Calculated properties

## Al₄NP₃(112̄0) (R3m, #160), d_slab = 3.7 Å
MACE-MPA-0+D3(BJ) (machine-learned potential) results
surface energy: 0.8 J/m2

## Li₂PtO₃(010) (C2/m, #12), d_slab = 4.5 Å
r2SCAN results
surface energy: 3.0 J/m2

## CdHg2Se2Te (Cmc21), (110) surface, 6.6 Å film
SOGGA results
remark: doubtful: it includes the strain energy of another functional's geometry
surface energy: 0.2 J/m2

## Ta₄Ru(100) (I4/m, #87), d_slab = 3.6 Å
r²SCAN+D3(BJ) results
surface energy: 3.3 J/m2

## PuCoC₂(010) (Amm2, #38), d_slab = 9.0 Å
rVV10 results
remark: doubtful
surface energy: 2.3 J/m2

## V₂Pt₃Pd(010) (Cmmm, #65), d_slab = 11.4 Å
HSE06 results
remark: doubtful: it includes the strain energy of another functional's geometry
surface energy: 1.4 J/m2

## Ba₅ZnIn₂(010) (Pbam, #55), d_slab = 14.1 Å
r²SCAN+SOC results
remark: doubtful: it includes the strain energy of another functional's geometry
surface energy: 0.3 J/m2

## Ni₃Sn₂(101̄1) (R3̄m, #166), d_slab = 13.2 Å
r2SCAN results
surface energy: 1.2 J/m2

## Ag₂Te₂Se(010) (C2/m, #12), d_slab = 8.2 Å
HISS results
remark: doubtful: it includes the strain energy of another functional's geometry
surface energy: 0.3 J/m2

## Sc3RhNi2Sn3 (P-62m), (10-10) surface, 18.8 Å film
r2SCAN results
surface energy: 1.6 J/m2

## Sc3PtGa5 (P-62m), (10-10) surface, 11.4 Å film
HSEsol results
remark: doubtful: it includes the strain energy of another functional's geometry
surface energy: 1.8 J/m2

## Ti4Co (I4/m), (100) surface, 10.5 Å film
PBEsol results
surface energy: 2.3 J/m2

## CsZnAs (P-6m2), (11-20) surface, 6.3 Å film
PBEsol+D3 results
remark: doubtful: it includes the strain energy of another functional's geometry
surface energy: 0.6 J/m2

## Mg₂Zn₃SSe₄(010) (Cm, #8), d_slab = 6.0 Å
HSEsol results
remark: doubtful: it includes the strain energy of another functional's geometry
surface energy: 0.5 J/m2

## CsNa₂TaS₄(100) (I4̄2m, #121), d_slab = 3.6 Å
HSE06 results
surface energy: 0.2 J/m2

## InGa2As2Sb (Cm), (010) surface, 10.5 Å film
PBEsol results
surface energy: 0.6 J/m2

## RhPdAs(100) (P4/nmm, #129), d_slab = 9.6 Å
HISS results
remark: doubtful: it includes the strain energy of another functional's geometry
surface energy: 1.5 J/m2

## Mg₂GeO₄(001) (Fddd, #70), d_slab = 13.5 Å
PBEsol results
surface energy: 1.1 J/m2

## Pd2Ni2Zn3 (R-3m), (10-11) surface, 3.5 Å film
HSEsol results
remark: doubtful: it includes the strain energy of another functional's geometry
surface energy: 1.7 J/m2

## NaMg₂AlSe₄(100) (I4̄2m, #121), d_slab = 6.3 Å
PBEsol results
surface energy: 0.6 J/m2

## Cu₂ZrS₃(110) (C2/m, #12), d_slab = 10.9 Å
SevenNet-l3i5 (machine-learned potential) results
surface energy: 0.5 J/m2

## LaPt₂ZnSi(100) (P4/nmm, #129), d_slab = 6.3 Å
vdW-DF2 results
remark: doubtful: it includes the strain energy of another functional's geometry
surface energy: 0.8 J/m2

## RhCo₃Ni₂Al₆(001) (C2/m, #12), d_slab = 18.3 Å
CHGNet 0.3.0 (machine-learned potential) results
surface energy: 1.2 J/m2

## Au₂AgZn₄(101̄1) (R3̄m, #166), d_slab = 3.7 Å
r²SCAN+SOC results
remark: doubtful: it includes the strain energy of another functional's geometry
surface energy: 1.0 J/m2

## Ba₂Cu₂O₃(100) (C2/m, #12), d_slab = 19.4 Å
r2SCAN results
surface energy: 0.6 J/m2

## Ru₂Pt₂NiAl₅(110) (P4/mmm, #123), d_slab = 8.6 Å
r2SCAN results
surface energy: 1.8 J/m2

## ZrTi₂GeO₈(010) (Cmm2, #35), d_slab = 9.9 Å
BEEF-vdW results
remark: doubtful: it includes the strain energy of another functional's geometry
surface energy: 0.9 J/m2

## VSnO4 (I41md), (110) surface, 9.2 Å film
r2SCAN results
surface energy: 1.1 J/m2

## MnAlSi (I4mm), (110) surface, 8.5 Å film
optPBE-vdW results
surface energy: 1.8 J/m2

## NaLaSe₂(101̄0) (R3̄m, #166), d_slab = 12.5 Å
r2SCAN results
surface energy: 0.9 J/m2

## PrAgSb₂(100) (P4/nmm, #129), d_slab = 4.3 Å
MACE-MPA-0 (machine-learned potential) results
surface energy: 0.7 J/m2

## BaCa₂Mg(110) (P4/mmm, #123), d_slab = 5.5 Å
HSE06 results
remark: doubtful: it includes the strain energy of another functional's geometry
surface energy: 0.4 J/m2